HSE06 on r2SCAN geometries gives an H atom (neighbours Zn at 1.81 Å (which has 4 O), Zn at 1.94 Å (4 O); nearest O at 2.32 and 2.58 Å) with the most spin in its sphere at interstitial H (charge 0; as H on metal; nearest metals Zn at 1.8 Å, Zn at 1.9 Å, Ga at 2.5 Å, Zn at 2.8 Å and Ga at 3.2 Å) in amorphous InGaZnO₄ generated with a cooling rate of 3 K/ps (remark: a learned potential made the glass; the structure isn't a minimum in HSE06; this form is never the stable one in HSE06) an isotropic ¹H hyperfine coupling of 870 MHz, a principal ¹H hyperfine value (smallest in size) of 869 MHz, a principal ¹H hyperfine value (middle in size) of 870 MHz and a principal ¹H hyperfine value (largest in size) of 871 MHz.